wurtzite beryllium oxide, Hᵢ–B_Be complex, charge 0, Cs symmetry, local vibrational mode: the 3rd highest of 3, a bend or wag of H across its bond to B by PBEsol at r2SCAN's lattice → harmonic frequency ω 1613 cm-1
α-Al₂O₃(0001) hydroxylated to 15.3 bridging OH/nm², reaction O-H* + (O)2WF4* → (O)3WF3* + HF (later ligand exchange; following O-H* + WF6 → O-WF5* + HF and then O-H* + O-WF5* → (O)2WF4* + HF; the grafted W is bonded to two O and one OH of the surface), 1.37 nm² cell by RPBE//r2SCAN+rVV10 (remark: not checked against measurements) → energy of the separated products relative to the initial state 0.34 eV, energy of reaction to the separated products at the best site found 0.23 eV, reaction energy to the bound products, pre-desorption 0.18 eV, energy required to desorb the gaseous product 0.16 eV